Calculated properties

[evGW0] tetragonal S4N2 (P4_2nm, No. 102): calculated band gap = 3.26 eV
[HSE06] HoNiBi (F-43m) (remark: 4f levels left out): calculated band gap = 0.29 eV
[r2SCANh] monoclinic Mg7Hg8AlO16 (C2/m, No. 12): calculated band gap = 0.00 eV
[r2SCAN+rVV10] In15MoSe16S8 (Cm): calculated band gap = 0.84 eV